Simulation summary

Compound, Space group, Case, Functional, Result, expt.
Co₅Ni, #10, -, DFT-LDA, electronic DOS in a window of about ±0.2 eV centered on the Fermi energy 1.121 states/eV per atom; spin polarisation near the Fermi level -68.32 %; highest spin moment of any atom 1.618 μB, -
HfMoN₂, #187, -, PET-MAD-S 1.6 (machine-learned potential), arithmetic mean of the Voigt and Reuss shear moduli 156.0 GPa; Young's modulus (Voigt–Reuss–Hill average) 383.8 GPa; elastic modulus C11 451.4 GPa; elastic modulus C12 174.0 GPa; elastic modulus C13 93.90 GPa; elastic modulus C33 509.3 GPa, -
zinc-blende ZnS, F-43m, +1% biaxial strain in the (111) plane, r2SCAN meta-GGA, theoretical band gap Eg 2.59 eV, "unstrained ZnS (cubic, F-43m): band gap = 3.8 eV (single crystal)"
Ba2OsAlSe6, Fm-3m, -, MACE-MPA-0 (machine-learned potential), elastic modulus C11 81.53 GPa; elastic modulus C12 36.69 GPa; elastic modulus C44 -16.37 GPa, -
SrPbTi₂O₆, #225, +1.5% axial strain in the [111] direction, HSE06 hybrid DFT, theoretical band gap Eg 3.20 eV, Pb0.5Sr0.5TiO3 (alloy): optical gap = 3.55 eV (film)
TiMo, #65, +1% axial strain in the [010] direction, PW91+SOC, electronic DOS in a window of about ±0.2 eV centered on the Fermi energy 1.183 states/eV per atom; Fermi-surface average of vF 4.417 10⁵ m/s, -
Na₂ScTa₂O₈, #123, -, DFT (PBE), E_form -2.20 eV atom⁻¹, -
Li₃InF₆, #225, -, HSE06@PBE, theoretical band gap Eg 7.04 eV, -